Crystal  System  Method  Remark  Smallest H-acceptor separation among surface-donated O-H···Br hydrogen bonds [Å]  Largest change in bromine-hydrogen bond length on adsorption [Å]
HBr/GaN(101̄0)-(OH,H) with one OH on every top Ga and one H on every top N  molecularly adsorbed at 1.01 per nm²  r2SCAN+rVV10  at best metastable, as a reacted form is lower in r2SCAN+rVV10  2.68  0.008